{"formula": "tetragonal YPd₁₄Au", "sg": "No. 123", "xc": "r2SCAN", "bare conduction-electron plasma energy Ep [eV]": 4.40, "lowest principal unscreened plasma frequency [eV]": 3.91, "−ε1/ε2 at 633 nm": 0.68, "opaque-surface solar absorptance α_sol [%]": 30, "daylight transmittance of a 10 nm film [%]": 25, "width of the hyperbolic region [eV]": 0.00}
{"formula": "tetragonal SrHfRh", "sg": "No. 129", "xc": "r2SCAN", "bare conduction-electron plasma energy Ep [eV]": 2.91, "lowest principal unscreened plasma frequency [eV]": 1.65, "energy of the lowest-lying plasmon [eV]": 11.56, "opaque-surface solar absorptance α_sol [%]": 51, "daylight transmittance of a 10 nm film [%]": 32, "width of the hyperbolic region [eV]": 0.00}